DFT results

Nb3TiZr2N6 (P3m1) | r²SCAN | lattice parameter a 3.030 angstrom | c-axis length 16.45 angstrom
SnIn2Ag8 (C2/m), (100) face, 14.3 Å film | r²SCAN+D3(BJ) (remark: doubtful) | near-Fermi-level density of states (DOS, window half-width ≈ 0.2 eV) 0.337 states/eV per atom
B2PAs (I-42d) | r²SCAN | V/N 13 Å3/atom
Bi2OSF2 (Pmc21), (110) face, 10.3 Å film | GGA-PBEsol | average distance from each atom to its closest neighbor 2.308 angstrom | film thickness t from the outermost nuclear positions 9.447 angstrom | shortest interatomic distance d_min 2.168 angstrom
NiFe2Mn (I4/mmm) | GGA-PBEsol (remark: doubtful) | near-Fermi-level density of states (DOS, window half-width ≈ 0.4 eV) 1.023 states/eV per atom | DOS spin polarization near EF -24.43 % | maximum site-projected spin moment 2.247 μ_B
Si4CGe3 (P-4m2) | r²SCAN | near-Fermi-level density of states (DOS, window half-width ≈ 0.4 eV) 0.060 states/eV per atom
α-iron disilicide | rev-vdW-DF2 | near-Fermi-level density of states (DOS, window half-width ≈ 0.4 eV) 0.410 states/eV per atom
Al2MgGeN4 (Pm), point defect Mg_Ge^×, 32-atom cell | r²SCAN | net magnetic moment of the simulation cell (spin only) 2 μ_B
BaIrRhP2 (I-4m2), (100) surface, 5.9 Å film | HISS (remark: doubtful: it includes the strain energy of another functional's geometry) | E_surf 1.1 J/m^2
X1-lutetium orthosilicate, point defect Cu_Si, 1 in 4 | PBEsol+DMFT | maximum PM-phase persistent d-shell moment 0.413 μ_B | largest instantaneous d-shell magnetic moment 0.961 μ_B
Hg3MnSe4 (P-43m) | PBEsol+DMFT | maximum PM-phase persistent d-shell moment 4.546 μ_B | largest instantaneous d-shell magnetic moment 4.587 μ_B
ordered MoSSe0.5Te0.5 (Cm), sheet, 1 layer | r²SCAN+D3(BJ) | electron band mass 0.55 m_e
MgRh2Si (Fm-3m) | r²SCAN+D3(BJ) | V/N 13 Å3/atom
V2Al2O7 (C2/c) | MACE-MPA-0 (machine-learned potential) | G_VRH 43.48 GPa | polycrystalline Young's modulus (Hill) 115.3 GPa | ν (Hill average) 0.326 | longitudinal wave velocity of the polycrystalline aggregate 7.011 km/s | S-wave velocity of the polycrystalline material 3.559 km/s | θD from the mean sound velocity 522.0 K
InSb5Te9 (P3m1), point defect V_Te^× (site 3 of 9), 45-atom cell, from the pure elements | r²SCAN+rVV10 | defect formation enthalpy ΔHf 1.8 eV
Bi2Mg4Ba4SbAsH4 (Pm) | HSE | theoretical E_gap 1.5 eV